Computed values

compound & symmetry & theory & unscreened Drude plasma frequency ħω_p [eV] & lowest unscreened intraband plasma energy over electric-field directions [eV] & lowest bulk plasmon energy [eV] & absorptance averaged over the solar spectrum in the opaque limit [%] & visible light transmittance of a 10 nm film [%] & spectral width of the hyperbolic regime [eV] \\
\hline
Y6SbP2Te3 & C2/m & r²SCAN+rVV10 & 2.66 & 2.11 & 16.00 & 62 & 53 & 0.30 \\